First-principles data

Q: What does r2SCAN+rVV10 give for trichloro(cyclopentadienyl)hafnium adsorbed on a full inhibitor layer of butanethiol (bound by BuSH + OH* → C4H9S* + H2O; 3.3 per nm²) on amorphous HfO2 with 6.7 OH per nm² (1.19 nm² cell) (remark: one patch of a glass that a learned potential made)?
A: The d_min(Cl_molecule–H_surface) is 2.12 Å, the nearest-neighbour distance from the molecule's Hf to inhibitor S is 2.62 Å, the Hf height of the precursor above the pristine layer's top heavy atom is -2.0 Å and the Bader charge of the adsorbate is -0.12 e.